First-principles data

We ran r²SCAN+rVV10 on rhombohedral SbI3 and found that its lowest optical phonon frequency ω_opt(Γ) is 37 cm-1, its highest phonon frequency at Γ with the non-analytical term correction is 179 cm-1 and its lowest principal value of static εr is 6.48.
When monoclinic BiSBr [C2/m] is calculated with r²SCAN+rVV10, the lowest optical phonon frequency ω_opt(Γ) is 42 cm-1, the highest phonon frequency at Γ with the non-analytical term correction is 305 cm-1 and the mean polar phonon frequency is 57 cm-1.
When tetragonal Cd2BaI2Br4 [I4/mmm] is calculated with r²SCAN+rVV10, the lowest optical phonon frequency ω_opt(Γ) is -39 cm-1 and the highest phonon frequency at Γ with the non-analytical term correction is 196 cm-1.
When Pb2SnBr6 [I4/mmm] is calculated with r²SCAN+rVV10, the lowest optical phonon frequency ω_opt(Γ) is -41 cm-1 and the highest phonon frequency at Γ with the non-analytical term correction is 145 cm-1.
When SrHfN2 [P63/mmc] is calculated with r²SCAN+rVV10, the lowest optical phonon frequency ω_opt(Γ) is 57 cm-1, the highest phonon frequency at Γ with the non-analytical term correction is 627 cm-1 and the mean polar phonon frequency is 138 cm-1.
We ran r2SCAN on hexagonal Ir2Y [P6_3/mmc] and found that its lowest optical phonon frequency ω_opt(Γ) is 73 cm-1 and its highest Γ-point phonon frequency without LO–TO splitting is 217 cm-1.
We ran r²SCAN+rVV10 on monoclinic BiBaS2F [P2_1/m] and found that its lowest optical phonon frequency ω_opt(Γ) is 29 cm-1, its highest phonon frequency at Γ with the non-analytical term correction is 372 cm-1 and its mean polar phonon frequency is 97 cm-1.
We ran r²SCAN+rVV10 on orthorhombic MgBaH4 [Cmcm] and found that its lowest optical phonon frequency ω_opt(Γ) is 76 cm-1, its highest phonon frequency at Γ with the non-analytical term correction is 1496 cm-1 and its mean polar phonon frequency is 125 cm-1.
When orthorhombic CuLiS [Cmcm] is calculated with r²SCAN+rVV10, the lowest optical phonon frequency ω_opt(Γ) is -84 cm-1 and the highest phonon frequency at Γ with the non-analytical term correction is 450 cm-1.
When Na3BF6 [Fm-3m] is calculated with r²SCAN+rVV10, the lowest optical phonon frequency ω_opt(Γ) is -117 cm-1 and the highest phonon frequency at Γ with the non-analytical term correction is 747 cm-1.
We ran r²SCAN+rVV10 on orthorhombic PdLi2S2 [Immm] and found that its lowest optical phonon frequency ω_opt(Γ) is 85 cm-1 and its highest phonon frequency at Γ with the non-analytical term correction is 502 cm-1.
When orthorhombic Bi2Se3 [Pnma] is calculated with r²SCAN+rVV10, the lowest optical phonon frequency ω_opt(Γ) is 13 cm-1, the highest phonon frequency at Γ with the non-analytical term correction is 193 cm-1 and the mean polar phonon frequency is 60 cm-1.
We ran r²SCAN+rVV10 on LaTe2O5Cl [P-1] and found that its lowest optical phonon frequency ω_opt(Γ) is 30 cm-1, its highest phonon frequency at Γ with the non-analytical term correction is 786 cm-1 and its lowest principal value of static εr is 7.89.
When KAs4O6Br [P6/mmm] is calculated with r²SCAN+rVV10, the lowest optical phonon frequency ω_opt(Γ) is 34 cm-1, the highest phonon frequency at Γ with the non-analytical term correction is 810 cm-1 and the lowest principal value of static εr is 7.98.
We ran PBEsol on LiV3Au2H4 [P4/mmm] and found that its lowest optical phonon frequency ω_opt(Γ) is 62 cm-1, its highest Γ-point phonon frequency without LO–TO splitting is 1457 cm-1 and its frequency of H vibrating in phase with its periodic images is 1342 cm-1.
When orthorhombic RuAsP [Pmn2_1] is calculated with r²SCAN+rVV10, the lowest optical phonon frequency ω_opt(Γ) is 142 cm-1 and the highest phonon frequency at Γ with the non-analytical term correction is 470 cm-1.
We ran r²SCAN+rVV10 on monoclinic Ti3Pb2O8 [C2/m] and found that its lowest optical phonon frequency ω_opt(Γ) is 76 cm-1 and its highest phonon frequency at Γ with the non-analytical term correction is 713 cm-1.
We ran r²SCAN+rVV10 on tetragonal AuNaSe [I4/mmm] and found that its lowest optical phonon frequency ω_opt(Γ) is -26 cm-1 and its highest phonon frequency at Γ with the non-analytical term correction is 254 cm-1.
We ran r2SCAN on SrMgHg2 [Fm-3m] and found that its lowest optical phonon frequency ω_opt(Γ) is 53 cm-1 and its highest Γ-point phonon frequency without LO–TO splitting is 150 cm-1.
We ran r2SCAN on cubic Ir4MgY [F-43m] and found that its lowest optical phonon frequency ω_opt(Γ) is 45 cm-1 and its highest Γ-point phonon frequency without LO–TO splitting is 244 cm-1.
When tetragonal BiLiCl4 [I4_1/a] is calculated with r²SCAN+rVV10, the lowest optical phonon frequency ω_opt(Γ) is 44 cm-1, the highest phonon frequency at Γ with the non-analytical term correction is 395 cm-1 and the mean polar phonon frequency is 50 cm-1.
When Te3O5F2 [P21] is calculated with r²SCAN+rVV10, the lowest optical phonon frequency ω_opt(Γ) is 23 cm-1, the highest phonon frequency at Γ with the non-analytical term correction is 821 cm-1 and the lowest principal value of static εr is 15.15.
We ran r²SCAN+rVV10 on monoclinic RbIBr2 [P2_1/m] and found that its lowest optical phonon frequency ω_opt(Γ) is 12 cm-1 and its highest phonon frequency at Γ with the non-analytical term correction is 203 cm-1.
We ran r²SCAN+rVV10 on monoclinic SrP2O6 [P2_1/c] and found that its lowest optical phonon frequency ω_opt(Γ) is 48 cm-1 and its highest phonon frequency at Γ with the non-analytical term correction is 1341 cm-1.